The nearest metal to an H on metal at an O vacancy holding one H (charge -1; with two electrons trapped on metals) in InGaZnO4 (amorphous) was studied in r²SCAN ΔSCF (remark: not checked against measurements; a learned potential made the glass; most sites may ionize in a larger cell; some sites aren't minima in HSE06; some sites include a lasting rearrangement of the glass; most sites are probably less stable than at charge +1), where its scatter (1σ) of the core-level Ga 2p binding-energy shift (over 24 sites where that is Ga) equals 0.21 eV.

Within HSE06 ΔSCF on r²SCAN geometries, a metal with a share of the trapped electrons at an O vacancy holding one H (charge -1; with two electrons trapped on metals) in In-Ga-Zn oxide (amorphous, 4:2:3 metal atomic ratio) (remark: not checked against measurements; a learned potential made the glass; most sites may ionize in a larger cell; some sites include a lasting rearrangement of the glass; most sites are probably less stable than at charge +1) is found to have a scatter (1σ) of the core-level Ga 2p binding-energy shift (over 5 sites where that is Ga) of 0.18 eV and a scatter (1σ) of the core-level In 3d binding-energy shift (over 27 sites where that is In) of 0.31 eV.